Relaxed structures from a DFT study of interstitial Be at the Ga core of the 30° Shockley partial in GaAs (F-43m)

They can include metastable forms and reference structures, such as a clean host or a free molecule. Learned potentials proposed many of the starting structures, and made any amorphous part.

The defect in the perfect supercell (As288BeGa288, charge +2), relaxed in r2SCAN:
577
Lattice="20.8284 -19.6372 0 20.8284 19.6372 0 0 0 16.0337" pbc="T T T"
As 20.833 -17.178 0.001
Ga 23.149 -16.362 0
As 16.202 -13.905 0
As 23.144 -13.909 0
Ga 18.517 -13.088 0
Ga 25.458 -13.094 0
As 11.572 -10.636 -0.001
As 18.515 -10.636 -0.001
As 25.454 -10.639 0
Ga 13.887 -9.818 -0.001
Ga 20.829 -9.818 0
Ga 27.765 -9.824 0.003
As 13.887 -7.365 -0.001
As 20.827 -7.364 -0.001
As 27.763 -7.368 0
Ga 30.07 -6.555 0.014
Ga 9.26 -6.547 -0.001
Ga 16.201 -6.547 -0.001
Ga 23.139 -6.545 0
As 9.259 -4.093 -0.001
As 16.2 -4.093 0
As 23.14 -4.091 0
As 37.044 -4.098 0.023
Ga 11.573 -3.276 -0.001
Ga 18.513 -3.274 0
Ga 25.448 -3.269 0.002
As 4.631 -0.819 -0.001
As 11.572 -0.821 -0.001
As 18.513 -0.819 0
As 25.451 -0.816 0
As 39.35 -0.81 0.006
Ga 0.013 0.008 0.002
Ga 6.947 -0.003 -0.001
Ga 13.886 -0.005 -0.001
Ga 20.825 -0.001 0
Ga 27.759 0.009 0.003
Ga 34.718 0.019 0.015
As 6.944 2.452 -0.001
As 13.885 2.451 -0.001
As 20.827 2.454 0
As 27.767 2.459 0
As 34.715 2.465 0
Ga 9.258 3.265 0
Ga 23.139 3.273 0
Ga 30.079 3.279 0.002
Ga 37.032 3.282 0.003
As 9.255 5.722 0.001
As 16.199 5.728 -0.001
As 23.142 5.727 0
As 30.085 5.73 0
Ga 11.568 6.532 0.002
Ga 18.516 6.538 -0.001
Ga 25.456 6.546 0
Ga 32.399 6.55 0
As 11.566 8.991 0.006
As 18.518 8.996 0.004
As 25.458 9 0
Ga 13.876 9.8 0.012
Ga 20.835 9.814 0
Ga 27.774 9.818 0
As 13.897 12.262 0.023
As 20.835 12.27 0.004
As 27.774 12.272 0
Ga 16.208 13.086 0.013
Ga 23.152 13.091 -0.001
As 23.143 15.545 -0.001
Ga 18.529 16.38 0.012
Ga 32.359 -3.244 0.062
Ga 19.678 -16.358 2.005
As 19.674 -13.906 2.004
As 26.613 -13.912 2.004
Ga 15.044 -13.087 2.004
Ga 21.989 -13.09 2.004
As 15.044 -10.635 2.004
As 21.986 -10.636 2.004
As 28.923 -10.642 2.005
Ga 10.415 -9.818 2.004
Ga 17.358 -9.817 2.004
Ga 24.298 -9.82 2.004
As 10.416 -7.365 2.004
As 17.358 -7.364 2.004
As 24.297 -7.365 2.004
As 31.236 -7.372 2.009
Ga 33.542 -6.555 2.016
Ga 12.73 -6.547 2.004
Ga 19.67 -6.545 2.004
Ga 26.606 -6.546 2.006
As 5.787 -4.092 2.002
As 12.729 -4.093 2.004
As 19.671 -4.091 2.004
As 26.613 -4.092 2.001
As 33.568 -4.098 2.008
Ga 8.103 -3.275 2.003
Ga 15.043 -3.276 2.004
Ga 21.983 -3.272 2.005
Ga 28.921 -3.265 2.009
Ga 35.875 -3.255 2.016
As 1.163 -0.816 2.005
As 8.101 -0.821 2.003
As 15.042 -0.821 2.003
As 21.983 -0.818 2.004
As 28.924 -0.815 2.003
As 35.877 -0.808 2.009
Ga 3.479 0.002 2.004
Ga 10.416 -0.005 2.003
Ga 17.355 -0.002 2.003
Ga 24.294 0.003 2.005
Ga 31.233 0.005 2.009
Ga 38.194 0.014 2.009
As 3.474 2.455 2.004
As 10.414 2.45 2.004
As 17.355 2.454 2.003
As 24.297 2.456 2.004
As 31.244 2.456 2.001
As 38.19 2.462 2.005
Ga 5.789 3.27 2.004
Ga 12.728 3.264 2.004
Ga 19.669 3.27 2.004
Ga 26.609 3.276 2.005
Ga 33.556 3.281 2.006
As 12.727 5.721 2.005
As 19.671 5.726 2.004
As 26.613 5.729 2.004
As 33.558 5.731 2.004
Ga 8.098 6.538 2.005
Ga 15.04 6.535 2.005
Ga 21.985 6.544 2.004
Ga 28.927 6.546 2.005
As 15.044 8.994 2.007
As 21.987 8.999 2.005
As 28.93 9 2.004
Ga 10.405 9.807 2.009
Ga 17.358 9.811 2.005
Ga 24.303 9.818 2.004
As 17.363 12.269 2.01
As 24.302 12.273 2.004
Ga 19.679 13.092 2.005
Ga 26.619 13.091 2.003
As 19.678 15.547 2.008
Ga 21.995 16.369 2.005
As 20.833 -17.179 4.008
Ga 23.148 -16.362 4.008
As 16.202 -13.905 4.008
As 23.144 -13.909 4.008
Ga 18.517 -13.088 4.008
Ga 25.458 -13.094 4.008
As 11.572 -10.636 4.008
As 18.515 -10.635 4.008
As 25.454 -10.639 4.008
Ga 13.887 -9.818 4.008
Ga 20.829 -9.817 4.008
Ga 27.765 -9.823 4.008
As 13.887 -7.365 4.008
As 20.828 -7.364 4.008
As 27.765 -7.367 4.008
Ga 9.26 -6.547 4.008
Ga 16.201 -6.546 4.008
Ga 23.14 -6.545 4.008
Ga 30.072 -6.548 4.008
As 9.257 -4.093 4.008
As 16.2 -4.092 4.008
As 23.144 -4.091 4.008
As 30.082 -4.093 4.008
As 37.035 -4.091 4.007
Ga 4.635 -3.272 4.008
Ga 11.572 -3.276 4.008
Ga 18.513 -3.273 4.008
Ga 25.456 -3.27 4.008
Ga 32.385 -3.262 4.006
As 4.632 -0.819 4.008
As 11.572 -0.822 4.008
As 18.512 -0.818 4.008
As 25.454 -0.817 4.008
As 32.401 -0.814 4.008
As 39.349 -0.813 4.008
Ga 0.009 0.007 4.008
Ga 6.947 -0.003 4.008
Ga 13.886 -0.006 4.008
Ga 20.825 -0.001 4.008
Ga 27.763 0.005 4.008
Ga 34.712 0.014 4.008
As 6.944 2.452 4.008
As 13.885 2.45 4.008
As 20.826 2.454 4.008
As 27.769 2.457 4.008
As 34.716 2.462 4.008
Ga 9.258 3.266 4.008
Ga 16.198 3.266 4.008
Ga 23.139 3.273 4.008
Ga 30.082 3.273 4.008
Ga 37.032 3.282 4.008
As 9.255 5.722 4.008
As 16.2 5.723 4.008
As 23.142 5.728 4.008
As 30.087 5.726 4.008
Ga 11.568 6.535 4.008
Ga 18.514 6.54 4.008
Ga 25.455 6.547 4.008
Ga 32.399 6.549 4.008
As 11.569 8.993 4.008
As 18.516 8.997 4.008
As 25.458 9.001 4.008
Ga 13.88 9.808 4.008
Ga 20.831 9.816 4.008
Ga 27.773 9.819 4.008
As 13.888 12.267 4.007
As 20.832 12.272 4.008
As 27.773 12.272 4.008
Ga 16.2 13.092 4.008
Ga 23.149 13.092 4.008
As 23.147 15.546 4.008
Ga 18.522 16.373 4.008
Ga 19.678 -16.358 6.011
As 19.674 -13.907 6.012
As 26.613 -13.912 6.012
Ga 15.044 -13.087 6.012
Ga 21.988 -13.09 6.012
As 15.044 -10.635 6.012
As 21.986 -10.636 6.012
As 28.923 -10.642 6.011
Ga 10.415 -9.818 6.012
Ga 17.358 -9.817 6.012
Ga 24.298 -9.819 6.012
As 10.416 -7.365 6.012
As 17.358 -7.364 6.012
As 24.297 -7.365 6.012
As 31.236 -7.372 6.007
Ga 33.542 -6.555 5.999
Ga 12.73 -6.547 6.012
Ga 19.671 -6.545 6.012
Ga 26.606 -6.546 6.01
As 5.787 -4.092 6.013
As 12.729 -4.093 6.012
As 19.671 -4.091 6.011
As 26.613 -4.092 6.014
As 33.569 -4.099 6.005
Ga 8.103 -3.275 6.013
Ga 15.043 -3.276 6.012
Ga 21.983 -3.272 6.011
Ga 28.92 -3.265 6.008
Ga 35.876 -3.255 5.999
As 1.163 -0.816 6.011
As 8.101 -0.821 6.012
As 15.042 -0.821 6.012
As 21.983 -0.818 6.011
As 28.924 -0.815 6.014
As 35.877 -0.809 6.007
Ga 3.479 0.002 6.011
Ga 10.416 -0.005 6.012
Ga 17.355 -0.002 6.012
Ga 24.294 0.003 6.011
Ga 31.233 0.005 6.008
Ga 38.194 0.013 6.007
As 3.474 2.455 6.012
As 10.414 2.45 6.012
As 17.355 2.454 6.013
As 24.297 2.456 6.011
As 31.244 2.456 6.015
As 38.189 2.462 6.011
Ga 5.789 3.27 6.012
Ga 12.728 3.264 6.011
Ga 19.669 3.269 6.012
Ga 26.609 3.276 6.011
Ga 33.555 3.281 6.01
As 12.727 5.721 6.011
As 19.671 5.725 6.011
As 26.613 5.729 6.011
As 33.558 5.731 6.012
Ga 8.098 6.538 6.011
Ga 15.04 6.535 6.01
Ga 21.985 6.544 6.012
Ga 28.927 6.546 6.011
As 15.044 8.994 6.008
As 21.987 8.999 6.011
As 28.93 9 6.011
Ga 10.405 9.807 6.007
Ga 17.358 9.811 6.01
Ga 24.303 9.818 6.012
As 17.363 12.269 6.005
As 24.303 12.273 6.011
Ga 19.68 13.092 6.01
Ga 26.619 13.091 6.012
As 19.678 15.547 6.008
Ga 21.996 16.369 6.01
Ga 32.356 -3.241 7.945
As 20.833 -17.178 8.015
Ga 23.149 -16.362 8.016
As 16.202 -13.905 8.016
As 23.144 -13.909 8.016
Ga 18.518 -13.088 8.016
Ga 25.458 -13.094 8.016
As 11.572 -10.636 8.016
As 18.515 -10.636 8.016
As 25.455 -10.639 8.016
Ga 13.887 -9.818 8.016
Ga 20.829 -9.818 8.016
Ga 27.765 -9.824 8.013
As 13.887 -7.365 8.016
As 20.828 -7.364 8.016
As 27.763 -7.368 8.015
Ga 30.07 -6.555 8.001
Ga 9.26 -6.547 8.016
Ga 16.201 -6.547 8.016
Ga 23.139 -6.545 8.015
As 9.259 -4.093 8.016
As 16.2 -4.093 8.016
As 23.14 -4.091 8.016
As 30.074 -4.099 8.025
As 37.044 -4.098 7.991
Ga 4.634 -3.272 8.017
Ga 11.573 -3.276 8.016
Ga 18.513 -3.274 8.016
Ga 25.448 -3.268 8.014
As 4.631 -0.819 8.016
As 11.572 -0.821 8.016
As 18.513 -0.819 8.016
As 25.451 -0.816 8.016
As 32.404 -0.805 8.025
As 39.35 -0.81 8.01
Ga 0.013 0.008 8.013
Ga 6.947 -0.003 8.016
Ga 13.886 -0.005 8.016
Ga 20.825 -0.001 8.016
Ga 27.759 0.008 8.013
Ga 34.718 0.018 8.001
As 6.944 2.452 8.016
As 13.885 2.451 8.016
As 20.827 2.454 8.016
As 27.767 2.459 8.016
As 34.715 2.465 8.015
Ga 9.258 3.265 8.016
Ga 16.198 3.268 8.017
Ga 23.139 3.273 8.015
Ga 30.079 3.279 8.014
Ga 37.032 3.282 8.013
As 9.255 5.722 8.015
As 16.2 5.727 8.016
As 23.142 5.727 8.015
As 30.085 5.73 8.016
Ga 11.568 6.531 8.013
Ga 18.516 6.537 8.016
Ga 25.456 6.546 8.015
Ga 32.399 6.549 8.015
As 11.566 8.991 8.01
As 18.519 8.995 8.012
As 25.459 9 8.015
Ga 13.876 9.8 8.003
Ga 20.835 9.814 8.015
Ga 27.774 9.818 8.015
As 13.898 12.261 7.991
As 20.835 12.27 8.012
As 27.774 12.272 8.015
Ga 16.208 13.086 8.002
Ga 23.152 13.091 8.016
As 23.143 15.545 8.016
Ga 18.529 16.38 8.004
Ga 19.679 -16.358 10.019
As 19.674 -13.907 10.02
As 26.613 -13.912 10.02
Ga 15.044 -13.088 10.02
Ga 21.989 -13.091 10.02
As 15.044 -10.636 10.021
As 21.986 -10.637 10.021
As 28.921 -10.643 10.02
Ga 10.415 -9.818 10.02
Ga 17.358 -9.818 10.02
Ga 24.298 -9.82 10.02
As 10.416 -7.365 10.02
As 17.358 -7.364 10.021
As 24.296 -7.365 10.02
As 31.211 -7.376 10.02
Ga 33.515 -6.599 9.954
Ga 12.73 -6.547 10.02
Ga 19.67 -6.546 10.02
Ga 26.605 -6.545 10.018
As 5.788 -4.093 10.02
As 12.73 -4.093 10.02
As 19.67 -4.092 10.02
As 26.605 -4.091 10.02
Ga 8.104 -3.275 10.02
Ga 15.044 -3.276 10.02
Ga 21.982 -3.272 10.02
Ga 28.905 -3.258 10.018
Ga 35.908 -3.215 9.955
As 1.161 -0.816 10.019
As 8.102 -0.82 10.02
As 15.043 -0.821 10.02
As 21.982 -0.818 10.02
As 28.918 -0.811 10.021
As 35.873 -0.784 10.02
Ga 3.481 0.001 10.021
Ga 10.417 -0.005 10.02
Ga 17.356 -0.004 10.02
Ga 24.292 0.003 10.02
Ga 31.221 0.017 10.018
Ga 38.2 0.017 10.008
As 3.474 2.454 10.02
As 10.415 2.451 10.02
As 17.357 2.453 10.02
As 24.297 2.456 10.02
As 31.24 2.464 10.02
As 38.189 2.464 10.02
Ga 5.789 3.27 10.02
Ga 12.729 3.263 10.021
Ga 19.67 3.268 10.02
Ga 26.608 3.277 10.02
Ga 33.554 3.282 10.018
As 12.727 5.723 10.019
As 19.673 5.724 10.019
As 26.613 5.729 10.02
As 33.557 5.732 10.02
Ga 8.098 6.537 10.019
Ga 15.041 6.531 10.022
Ga 21.987 6.542 10.02
Ga 28.927 6.548 10.02
As 15.05 9.003 10.007
As 21.99 8.998 10.019
As 28.929 9 10.02
Ga 10.403 9.8 10.008
Ga 17.373 9.8 10.02
Ga 24.305 9.817 10.02
As 17.374 12.261 9.996
As 24.304 12.272 10.019
Ga 19.694 13.082 10.02
Ga 26.621 13.091 10.02
As 19.672 15.538 10.007
Ga 21.999 16.37 10.022
As 33.576 -4.104 10.054
As 20.829 -17.182 12.025
Ga 23.148 -16.366 12.025
As 16.202 -13.905 12.025
As 23.143 -13.911 12.025
Ga 18.518 -13.088 12.025
Ga 25.457 -13.096 12.025
As 11.572 -10.636 12.025
As 18.515 -10.636 12.025
As 25.454 -10.64 12.025
Ga 13.887 -9.818 12.025
Ga 20.829 -9.818 12.025
Ga 27.765 -9.826 12.025
As 13.887 -7.365 12.025
As 20.827 -7.364 12.025
As 27.759 -7.369 12.025
Ga 30.063 -6.552 12.025
Ga 9.261 -6.547 12.025
Ga 16.201 -6.547 12.025
Ga 23.139 -6.545 12.025
Be 34.726 -4.918 12.014
As 9.259 -4.093 12.024
As 16.2 -4.093 12.025
As 23.139 -4.091 12.025
As 30.054 -4.099 12.025
As 36.988 -4.105 12.024
Ga 4.638 -3.272 12.024
Ga 11.574 -3.276 12.024
Ga 18.513 -3.274 12.025
Ga 25.447 -3.268 12.025
Ga 32.322 -3.217 12.023
As 4.633 -0.818 12.025
As 11.572 -0.821 12.025
As 18.513 -0.819 12.025
As 25.45 -0.816 12.025
As 32.397 -0.786 12.025
As 39.335 -0.805 12.025
Ga 0.014 0.003 12.025
Ga 6.949 -0.001 12.025
Ga 13.886 -0.006 12.024
Ga 20.825 -0.001 12.025
Ga 27.756 0.01 12.025
Ga 34.712 0.023 12.025
As 6.946 2.454 12.025
As 13.886 2.451 12.025
As 20.827 2.453 12.025
As 27.767 2.46 12.025
As 34.715 2.468 12.025
Ga 9.261 3.268 12.024
Ga 16.199 3.264 12.024
Ga 23.139 3.273 12.025
Ga 30.078 3.28 12.025
Ga 37.033 3.282 12.025
As 9.257 5.727 12.025
As 16.201 5.724 12.024
As 23.143 5.727 12.025
As 30.085 5.731 12.025
Ga 11.573 6.532 12.025
Ga 18.518 6.534 12.025
Ga 25.457 6.546 12.025
Ga 32.399 6.549 12.025
As 11.556 9.003 12.025
As 18.523 8.993 12.025
As 25.459 9 12.025
Ga 13.885 9.728 12.024
Ga 20.84 9.81 12.025
Ga 27.774 9.818 12.025
As 13.885 12.317 12.024
As 20.839 12.268 12.025
As 27.774 12.272 12.025
Ga 16.277 13.037 12.024
Ga 23.156 13.091 12.024
As 23.147 15.545 12.024
Ga 18.6 16.395 12.024
Ga 19.679 -16.358 14.031
As 19.674 -13.907 14.029
As 26.614 -13.912 14.029
Ga 15.044 -13.087 14.029
Ga 21.989 -13.091 14.029
As 15.044 -10.636 14.029
As 21.986 -10.637 14.029
As 28.921 -10.643 14.03
Ga 10.416 -9.818 14.029
Ga 17.358 -9.818 14.029
Ga 24.298 -9.82 14.029
As 10.416 -7.365 14.029
As 17.357 -7.364 14.029
As 24.296 -7.365 14.029
As 31.212 -7.376 14.03
Ga 12.73 -6.547 14.029
Ga 19.67 -6.546 14.029
Ga 26.605 -6.546 14.031
As 5.788 -4.093 14.029
As 12.73 -4.093 14.029
As 19.67 -4.092 14.029
As 26.605 -4.091 14.029
As 33.577 -4.105 13.991
Ga 8.104 -3.275 14.029
Ga 15.044 -3.276 14.029
Ga 21.981 -3.272 14.03
Ga 28.905 -3.258 14.033
As 1.161 -0.816 14.03
As 8.102 -0.82 14.029
As 15.043 -0.821 14.029
As 21.982 -0.818 14.029
As 28.917 -0.81 14.029
As 35.873 -0.785 14.03
Ga 3.481 0.001 14.029
Ga 10.417 -0.005 14.029
Ga 17.356 -0.004 14.029
Ga 24.292 0.003 14.03
Ga 31.221 0.017 14.033
Ga 38.2 0.017 14.042
As 3.474 2.454 14.029
As 10.415 2.451 14.029
As 17.357 2.453 14.029
As 24.297 2.456 14.029
As 31.24 2.464 14.03
As 38.189 2.464 14.03
Ga 5.789 3.27 14.029
Ga 12.729 3.263 14.029
Ga 19.67 3.268 14.029
Ga 26.608 3.277 14.03
Ga 33.554 3.282 14.031
As 12.727 5.723 14.03
As 19.673 5.724 14.03
As 26.613 5.729 14.029
As 33.557 5.732 14.029
Ga 8.099 6.537 14.031
Ga 15.04 6.532 14.026
Ga 21.987 6.542 14.029
Ga 28.927 6.548 14.03
As 15.05 9.004 14.041
As 21.99 8.998 14.03
As 28.929 9.001 14.029
Ga 10.403 9.8 14.042
Ga 17.373 9.801 14.029
Ga 24.305 9.817 14.029
As 24.304 12.272 14.03
Ga 19.694 13.083 14.029
Ga 26.621 13.091 14.029
As 19.671 15.539 14.041
Ga 21.999 16.37 14.026
Ga 33.517 -6.598 14.092
Ga 35.908 -3.217 14.092
As 17.374 12.262 14.053
As 30.075 -4.098 16.025
Ga 4.634 -3.272 16.031
As 32.404 -0.806 16.025
Ga 16.198 3.268 16.031
